Calculated properties

When tetragonal Ge2 Ni2 Np1 [#139] is calculated with PBEsol (remark: not the ground state; doubtful), the cell volume per atom is 16 Å³/atom. We ran PET-OMat-S (machine-learned potential) on HgGa4As4S [R3m] and found that its cell volume per atom is 24 Å³/atom.